{"formula": "cobaltous chloride", "sg": "Cm", "xc": "r²SCAN+rVV10", "splitting of the conduction edge between the spins [eV]": 0.23}
{"formula": "Fe2AlO4", "sg": "Imma", "xc": "r²SCAN+U", "splitting of the conduction edge between the spins [eV]": 0.00}
{"formula": "copper chromium diselenide", "sg": "R3m", "xc": "r2SCAN", "splitting of the conduction edge between the spins [eV]": 0.00}